LAK with a full core hole on r2SCAN geometries predicts that an O atom (neighbours Ga at 1.88 Å (which has 4 O), Ga at 1.96 Å (5 O), Ga at 2.02 Å (5 O); 2.61 Å from the defect) at an O vacancy (charge +2; the missing O was bonded to 1 In and 2 Ga; nearest metals In at 1.8 Å, Ga at 2.2 Å, Ga at 2.5 Å, In at 3.2 Å and Ga at 3.5 Å) in a-InGaZnO (In:Ga:Zn = 1:4:1) (spectral broadening 1 eV, measured ZnO peak used as the energy calibration standard) (remark: not checked against measurements; a learned potential made the glass; includes a lasting rearrangement of the glass) has an O K-edge absorption cross section at the 1st of 4 peaks of 1.35 Mb, an O K-edge XAS peak cross-section (peak 2 of 4) of 0.86 Mb, an O K-edge NEXAFS cross section at the 3rd of 4 maxima of 0.67 Mb and a cross section at the 4th of 4 maxima in the O K-edge XANES of 0.52 Mb.
rev-vdW-DF2 predicts that the band of the C-H stretch of CH bonded to two C and two Mo (the lower in wavenumber of 2 such; one mode per cell) at the reacting site after the step aniline → NHPh* + H* (aniline dissociates at a bond to H) on clean Mo(110) (cell area 1.1 nm²) (remark: not checked against measurements; the product may have lower forms) has an IR intensity per cell from the dynamic dipole normal to the surface of 0.0 km/mol.
DFT-r2SCAN gives an In atom (bonded to 6 O; 3.87 Å from the defect) at an O vacancy holding one H (charge -1; as H on metal; the missing O was bonded to 3 In; nearest metals In at 1.7 Å, In at 1.9 Å, In at 2.2 Å, In at 3.3 Å and In at 3.7 Å) in indium zinc oxide (amorphous, 2 In per 1 Zn) (remark: such values missed their lab check, which had only other elements; a learned potential made the glass; it may ionize in a larger cell; metals trap two of the electrons, and in HSE06 such forms are almost never as stable as charge +1) a ¹¹⁵In NMR quadrupolar coupling parameter C_Q of -306 MHz and an asymmetry parameter η of the electric field gradient tensor of 0.44.
DFT-HSE06 gives an added F atom (bonded to 1 Si at 1.60 Å; 0.5 Å into the amorphous SiO2 from the interface) at a Si dangling bond (backed by three Si, a centre of the Pb family) with added F (charge 0; 0.1 Å into the Si0.75Ge0.25 from the interface) in a stack of SiO2/Si0.75Ge0.25(110) stack with the Si0.75Ge0.25 coherently strained to silicon (remark: one small model of the interface) a ground-state IAO charge of F of -0.53 e.
DFT-r2SCAN predicts that (111) cleavage through a layer of substitutional Ca on Al sites in Al [Fm-3m, cubic] (Γ_Ca = 3.63 nm⁻² (1 per 4 primitive 2D cells), cell charge q = 0, cleavage between atomic planes spaced by 2.30 Å, pre-cleavage state with Ca in the host) (remark: estimated from the stress that remains) has a dilation normal to the plane of the sheet of 0.33 Å.
DFT-HSE06 predicts that Ce on Al's site in InAl7N8 [Cm] (an ordered alloy, on the 2a site with 4 N neighbours at a mean 1.91 Å) (remark: less sure for a partly filled d or f shell; the host's gap may be too narrow; not checked against measurements) has a transition level ε(1+/0) measured from the VBM of 2.25 eV and a transition level ε(1+/0) measured down from the CBM of 2.29 eV.
RPBE at r2SCAN's lattice gives a Li substitutional on In (LiIn) in bixbyite In2O3 [Ia-3, cubic] (charge 0, C2 symmetry, local vibrational mode: the 3rd highest of 3, in a phonon gap) (remark: its lab check passed, but had no case like this; may lie within the host's longitudinal optical band) a harmonic vibrational frequency (80-site supercell, single k-point) of 271 1/cm.
DFT-PBEsol predicts that the band of the Si-H stretch of SiH bonded to three Si (the 2nd highest in wavenumber of 3 such; 2 modes per cell) at the reacting site after the step Si-H* + Ir(acac)3 → Si-Ir(acac)2* + Hacac on H-terminated Si(100)-(2×1) (one H per dimer atom) (cell area 1.2 nm²) (remark: the product may have lower forms) has an average length of the stretching bonds of 1.502 Å.
DFT-r2SCAN gives an In atom (bonded to 4 O; to 5 O without the defect; 2.75 Å from the defect) at two interstitial H from a split H2 (charge 0; as one H on metal and a hydroxyl; the metals nearest to either H are In at 1.8 Å, Ga at 2.6 Å, In at 2.7 Å, In at 2.7 Å and In at 2.8 Å) in indium gallium oxide (amorphous, 2 In per 1 Ga) (remark: such values missed their lab check, which had only other elements; a learned potential made the glass) a ¹¹⁵In NMR quadrupolar coupling parameter C_Q of -297 MHz and an asymmetry parameter η of the electric field gradient tensor of 0.73.
r2SCAN on r2SCAN+rVV10 geometries predicts that a surface N atom (bonded to 5 Ti, and to In of the adsorbate; 0.1 Å below the adsorbate-free surface's top heavy atom) beside the adsorbed product of the step InMe3 → InMe2* + Me* on clean (100) surface of TiN (surface concentration Γ = 0.86 nm⁻²) (remark: the product may have lower forms) has a ground-state q_Bader(N) of -1.75 e and a Bader charge of N with the core hole (hole charge included) of -1.47 e.
DFT-r2SCAN predicts that the complex formed by a B substitutional on Ga and an As substitutional on N (BGa–AsN) in wurtzite GaN (total magnetic moment 1 μB for q = +1 and 0 μB for q = 0) (remark: such values missed their lab check) has an effective phonon energy at charge +1, +1/0 configuration coordinate of 43 meV, a lattice relaxation energy in charge state 0, starting from the relaxed structure of charge state +1 of 0.54 eV, a SHR in charge state 0, from the geometry of charge state +1 of 8.4, an effective phonon energy at charge 0, +1/0 configuration coordinate of 58 meV and a full width at half maximum of the emission band at 0 K for electron capture at charge +1 of 0.46 eV.
RPBE ΔSCF on r2SCAN+rVV10 geometries gives an O atom (bonded to C, and to Pt of the surface; accepting an H bond from O) of intact adsorbed acetylacetone (enol) on clean Pt(111) (surface concentration Γ = 0.94 nm⁻²) (remark: not checked against measurements) a core-level O 1s binding-energy shift (relative to O bonded to C in gaseous Hacac, after adding the adsorbate-free surface's work function) of -1.32 eV.
r2SCAN+rVV10 gives t-ZrO2 (P42/nmc) with 1.56% C on the anion sites and 1.56% compensating O vacancies (per O site) (supercell of Zr32CO62, σij = 0 for all components) an average AIM (Bader) charge of Zr of 2.68 e, an average AIM (Bader) charge of O of -1.35 e and an average AIM (Bader) charge of C of -1.91 e.
DFT-PBEsol predicts that a single B adatom supported on a WSe2 monolayer sheet (remark: the same calculation in r2SCAN+rVV10 missed its lab check on barriers; the adatom is metastable, as it's lower once it enters or rearranges the surface; it may sink or react before it hops) has an adatom migration barrier for hopping in the most favourable direction of 0.504 eV.
ωB97X-D3(BJ) predicts that the gas-phase TS for protolytic formation of SiCl2(NH2)2 from SiCl3NH2 and NH3 with release of HCl (via the spin-singlet route) has an interatomic distance R(H-Cl) of the incipient bond of 1.83 Å and a forming-bond H-Cl Mayer BO of 0.34.
PBEsol ΔSCF on HSE06 geometries gives a Ge atom (bonded to 4 Si at 2.39 to 2.42 Å; 3.8 Å from the defect's centre; 6.2 Å into the Si0.75Ge0.25 from the other interface) at a Ge vacancy (charge -1; spin moment 1 μB; 7.6 Å into the Si0.75Ge0.25 from the interface) in a stack of pseudomorphic Si0.75Ge0.25/Si(001) (remark: atoms' shifts narrowly missed their lab check; one small model of the interface; the mean of any spin-split line) a Ge 2p binding energy shift with respect to the same atom without the defect of -0.30 eV.